RPBE on rescaled r2SCAN geometries predicts that cubic TaN (space group Fm-3m, cubic) (remark: not checked against measurements) has a bulk ballistic conductance per area at 300 K (along [100]) of 1.45 ×10¹⁵ S/m². PBEsol + non-self-consistent spin-orbit coupling on rescaled r2SCAN geometries gives tetragonal W2N (space group I41/amd, tetragonal) (remark: not checked against measurements) a bulk ballistic conductance per area at 300 K (along [010]) of 0.890 ×10¹⁵ S/m². r²SCAN gives tetragonal Al3Hf (space group I4/mmm, tetragonal) (D0_22 structure) (remark: not checked against measurements) a bulk ballistic conductance per area at 300 K (along [1-10]) of 0.465 ×10¹⁵ S/m². RPBE on rescaled r2SCAN geometries gives trigonal Ta2N (space group P-3m1, trigonal) (remark: not checked against measurements) a bulk ballistic conductance per area at 300 K (along [11-2-3]) of 0.838 ×10¹⁵ S/m². RPBE on rescaled r2SCAN geometries gives cubic OsSi (space group Pm-3m, cubic) (remark: not checked against measurements) a bulk ballistic conductance per area at 300 K (along [1-21]) of 0.487 ×10¹⁵ S/m². r²SCAN gives Pt2Al3 (space group P-3m1) (remark: not checked against measurements) a bulk ballistic conductance per area at 300 K (along [10-10]) of 0.483 ×10¹⁵ S/m².